Computed values

| Formula | Space group | Functional | Modulus of rigidity (G) [GPa] | Young's modulus [GPa] |
|---|---|---|---|---|
| tetragonal Fe-Ir compound FeIr8 | I4/mmm, No. 139 | DFT-r2SCAN | 204 | 511 |